Simulation summary

Crystal & Space group & Theory & Formation energy referenced to the Fm$\bar{3}$m phases of PtSn$_{2}$ and IrSn$_{2}$ [meV/atom] \\
\hline
tetragonal Ir1 Pt1 Sn4 & P4/mmm, No. 123 & RPA@r²SCAN & -27.22 \\